Task: estimate the M11-L result for TiCuAl₆ (P4/mmm).
Answer: density of states N(E) averaged over approximately EF ± 0.4 eV 0.521 states/eV per atom

Q: What does HSE12s give for YV₆Sn₆ (P6/mmm)?
A: The density of states N(E) averaged over approximately EF ± 0.4 eV is 0.415 states/eV per atom.

Q: What does DFT (PBEsol) give for Ni-site Re in L10 NiFe (25% Re substitution)?
A: The density of states N(E) averaged over approximately EF ± 0.4 eV is 1.073 states/eV per atom, the electron spin polarization in an energy window around EF is -13.00 %, the cell spin magnetic moment is 8.276 μB and the maximum local spin moment is 1.904 μB.

Task: estimate the OFR2 result for La5AuSn2 (Pbam).
Answer: density of states N(E) averaged over approximately EF ± 0.4 eV 0.985 states/eV per atom

Q: What does r2SCAN meta-GGA give for AgSnSb (P3m1)?
A: The density of states N(E) averaged over approximately EF ± 0.4 eV is 0.411 states/eV per atom.

Q: What does OFR2 give for a neutral Sc-on-Sn antisite in MgSc₂Sn (P4/mmm) (calculated in a cell of 32 atoms)?
A: The density of states N(E) averaged over approximately EF ± 0.4 eV is 1.005 states/eV per atom.

Task: estimate the WC result for a neutral Zr-on-Hf antisite in HfZrCr4 (F-43m) (24-atom cell).
Answer: density of states N(E) averaged over approximately EF ± 0.4 eV 0.829 states/eV per atom

Task: estimate the DFT (PBEsol) result for a neutral H interstitial defect in Cr₃As (Pm3̄n) (calculated in a cell of 32 atoms).
Answer: density of states N(E) averaged over approximately EF ± 0.4 eV 0.880 states/eV per atom